| formula | symmetry | case | method | net magnetic moment [μB per atom] |
|---|---|---|---|---|
| MnCu3Zn4 | P4/mmm, No. 123 | +0.75% equibiaxial strain in (100) | DFT (PBEsol) | 0.3 |
| CrCo | Pm-3m | on the lattice of CrAl | r²SCAN-L | 0.7 |